Computed values

Within HSE06, complex of one oxygen vacancy and 2 fluorine atoms near the a-Al$_2$O$_3$/a-SiO$_2$ interface (1.7 Å into the amorphous SiO2 from interface 1) (remark: one site in one model; includes a wider rearrangement of the stack; not checked against measurements) is found to have a binding energy relative to 2 separated F interstitials 4.7 Å deep in amorphous SiO$_2$ (positive for binding), with the Fermi level at the a-Al$_2$O$_3$ midgap of 6.28 eV and an E$_{bind}$ (>0 if bound) with respect to 2 separate F_i at 4.7 Å inside a-SiO$_2$, E$_F$ at the a-Al$_2$O$_3$ conduction-band minimum of 0.85 eV.